Within r2SCAN+rVV10, tricarbonyl(1,3-cyclohexadiene)ruthenium adsorbed on Co(0001), with a full layer of H in fcc hollows (coverage 1.19 per nm², intact) is found to have a surface deformation energy of 0.00 eV, a distortion energy of the adsorbate, E_dist,ads of 0.01 eV, an adsorbate-slab interaction energy, excluding deformation energies of -0.62 eV and a nonlocal correlation contribution to the adsorption energy (dispersion) of -0.52 eV. Within r2SCAN+rVV10, H2S adsorbed on H-terminated Ge(100)-(2×1) with one H per dimer atom (adsorbed without dissociation, 0.78/nm²) is found to have a surface deformation energy of 0.01 eV, a distortion energy of the adsorbate, E_dist,ads of 0.00 eV, an adsorbate-slab interaction energy, excluding deformation energies of -0.23 eV, a nonlocal correlation contribution to the adsorption energy (dispersion) of -0.15 eV, a ΔZPVE upon adsorption of 0.04 eV and a maximum harmonic frequency of the adsorbate of 2680 cm^-1.